DFT results

Compound & Symmetry & Case & Method & Remark & Result \\
\hline
monoclinic Mn2NiBi3O9 & No. 15 & - & HSE06 hybrid DFT & - & largest magnitude of the magnetisation integrated over one Mn-centred atomic sphere 3.36 μ_B; largest magnitude of the magnetisation integrated over one Ni-centred atomic sphere 1.70 μ_B \\
α-Al2O3 & R-3c & Cl on O's site next to La on Al's site & HSE06 hybrid DFT & Cl_O–La_Al(-1) is lower with its parts further apart; the host may rearrange around Cl_O–La_Al(-1) & charge-state transition level (+1/-1) referenced to the VBM 7.88 eV; charge-state transition level (+1/-1) under the CBM 0.23 eV \\
Ru2O5 & C2/m & - & r2SCAN + SOC & - & magnetocrystalline anisotropy constant 2.56 MJ/m³; anisotropy energy E_ani 0.70 meV per magnetic atom \\
monoclinic CaP7 & No. 14 & - & r2SCAN + SOC & The undoped crystal's own electrons and holes change the coefficient by 10 μV/K or more up to 10¹⁸ per cm³ at 900 K, and the second set's often at heavier doping and lower temperature too. Those values hang on the gap, and on giving electrons and holes the same relaxation time. r2SCAN usually makes a gap too narrow. HSE06 gives these bands a gap of 1.62 eV & Seebeck coefficient along the most conductive principal axis at 600 K without doping -148 μV/K \\
trigonal WSeS & No. 164 & - & HSE06 + SOC & - & Seebeck tensor component Saa at 600 K without doping -116 μV/K; intrinsic Seebeck coefficient along the c axis at 600 K -597 μV/K \\
triclinic C12H8N2NaO8P & No. 2 & - & r2SCAN+rVV10 shifted to the HSE06 gap & - & Abbe number (νd) 11 \\
Ba2Pt6ZnB & R-3m & - & r2SCAN meta-GGA & - & modulus of the boron nuclear quadrupole coupling e²Qq/h 0.052 MHz; maximum boron nuclear quadrupole resonance (NQR) frequency 0.026 MHz \\
tetragonal Ru2FeMgC & No. 123 & - & r2SCAN + SOC & - & magnetocrystalline anisotropy constant -0.14 MJ/m³; anisotropy energy E_ani -0.055 meV per magnetic atom \\
orthorhombic-I HfO2 & No. 61 & Er substitutional on Hf (ErHf), at the defect's most favorable μ limit & r2SCAN with HSE06 band edges & - & formation energy in the 0 charge state with the Fermi level at the valence band maximum 1.80 eV; formation energy in the -1 charge state with the Fermi level at the valence band maximum 2.65 eV \\
tetragonal Al4In3AuBa2 & No. 115 & - & r2SCAN meta-GGA & - & modulus of the gold nuclear quadrupole coupling e²Qq/h 150 MHz; maximum gold nuclear quadrupole resonance (NQR) frequency 75.0 MHz \\
orthorhombic RuMg2H4 & No. 63 & absolute temperature 300 K & r2SCAN meta-GGA & - & median phonon lifetime (heat-carrying modes) 7.7 ps \\
triclinic Pb2B2O5 & No. 1 & Ge substitutional on B (GeB), Wyckoff position 1a at (0.2, 0.35, 0.01), chemical potentials most favourable to the defect & r2SCAN with HSE06 band edges & - & defect formation energy E^f for a mid-gap Fermi level 0.38 eV \\
monoclinic Cr3Tl2S6 & No. 12 & - & r2SCAN + SOC & - & magnetocrystalline anisotropy constant 0.0077 MJ/m³; anisotropy energy E_ani 0.0037 meV per magnetic atom \\
K2HgSiS4 & C2 & - & r2SCAN+rVV10 & - & Vzz(Hg) -57.2 ×10²¹ V/m²; η of the EFG at Hg 0.22; modulus of the mercury nuclear quadrupole coupling e²Qq/h 536 MHz; maximum mercury nuclear quadrupole resonance (NQR) frequency 270 MHz \\
tetragonal MnCrVTi & No. 99 & - & r2SCAN + SOC & - & m_orb(Cr) for M ∥ a -0.010 μ_B; m_orb(Mn) for M ∥ a 0.009 μ_B \\
tetragonal Al2AuPtCa & No. 129 & - & r2SCAN meta-GGA & - & Vzz(Pt) -1.62 ×10²¹ V/m²; η of the EFG at Pt 0.00 \\
VMnNi14 & P4/mmm & - & r2SCAN + SOC & - & Mn orbital magnetic moment (spin quantization axis along c) 0.015 μ_B; m_orb(Mn) for M ∥ a 0.016 μ_B \\
monoclinic TiS2O6 & No. 14 & absolute temperature 300 K & r2SCAN+U & - & median relaxation time of heat-carrying phonons along the highest-κ direction 1.6 ps \\
tetragonal RuNiSc4 & No. 123 & - & r2SCAN meta-GGA & - & Vzz(Ni) 1.11 ×10²¹ V/m²; η of the EFG at Ni 0.00; modulus of the nickel nuclear quadrupole coupling e²Qq/h 4.35 MHz; maximum nickel nuclear quadrupole resonance (NQR) frequency 2.17 MHz \\
cubic RhMgBa2O6 & No. 225 & - & r2SCAN + SOC & - & Rh orbital magnetic moment (spin quantization axis along c) 0.011 μ_B; m_orb(Rh) for M ∥ a 0.012 μ_B; m_orb(O) for M ∥ a 0.006 μ_B \\
Cs3CdBr5 & I4/mcm & electrons & r2SCAN + SOC & - & 900 K Seebeck coefficient when doped to 1e+21 carriers per cubic centimeter -26 μV/K \\
orthorhombic In2AuCuS4 & No. 42 & - & r2SCAN meta-GGA & - & root-mean-square displacement of Cu along one axis at 298 K 0.142 Å; root-mean-square displacement of Au along one axis at 298 K 0.136 Å; root-mean-square displacement of In along one axis at 298 K 0.116 Å; root-mean-square displacement of S along one axis at 298 K 0.113 Å \\
SnGeTe2 & Pnma & electrons & HSE06 + SOC & - & highest power factor normalised by the relaxation time at 300 K with a Seebeck coefficient of magnitude no less than 100 microvolts per K 7.3 ×10¹⁰ W/(m K² s); highest power factor normalised by the relaxation time at 600 K with a Seebeck coefficient of magnitude no less than 100 microvolts per K 23 ×10¹⁰ W/(m K² s); highest power factor normalised by the relaxation time at 900 K with a Seebeck coefficient of magnitude no less than 100 microvolts per K 54 ×10¹⁰ W/(m K² s) \\
orthorhombic IrLa2B10 & No. 55 & Mössbauer signal from 193Ir nuclei & r2SCAN meta-GGA & - & Mössbauer quadrupole splitting of iridium -0.91 mm/s; Vzz(Ir) -5.65 ×10²¹ V/m²; η of the EFG at Ir 0.54 \\
tetragonal AuVZr2 & No. 123 & - & r2SCAN + SOC & - & magnetocrystalline anisotropy constant 0.043 MJ/m³; anisotropy energy E_ani 0.021 meV per magnetic atom \\
tetragonal Pt2RhCr & No. 139 & - & r2SCAN meta-GGA & - & Vzz(Pt) 3.47 ×10²¹ V/m²; η of the EFG at Pt 0.00 \\
iridium ditelluride/ML zirconium trisulfide & - & - & r2SCAN+rVV10 & - & vacuum-level shift ΔE_vac upon sheet adsorption 0.061 eV \\
Ba2YInO5 & Cmc21 & holes & r2SCAN + SOC & The holes are so heavy that they may hop rather than move in bands, which the calculation assumes & (S²σ/τ)_max at T = 300 K 5.3 ×10¹⁰ W/(m K² s) \\
orthorhombic AuLa3 & No. 62 & Mössbauer signal from 197Au nuclei & r2SCAN meta-GGA & - & Mössbauer quadrupole splitting of gold 3.16 mm/s; Vzz(Au) 29.8 ×10²¹ V/m²; η of the EFG at Au 0.06 \\
MgSn(BO3)2 & R-3 & Al on Sn's site, in the growth that favours it most & r2SCAN with HSE06 band edges & further charges may be stable & formation energy in the 0 charge state with the Fermi level at the valence band maximum 1.77 eV \\
Y5Pt2Au2 & Cmce & 197Au Mössbauer spectrum & r2SCAN meta-GGA & - & Mössbauer quadrupole splitting of gold -1.76 mm/s; Vzz(Au) -16.5 ×10²¹ V/m²; η of the EFG at Au 0.22 \\
Ti2Co2Ir2ZnIn & P-4m2 & - & r2SCAN meta-GGA & - & Vzz(Ir) -0.82 ×10²¹ V/m²; η of the EFG at Ir 0.82 \\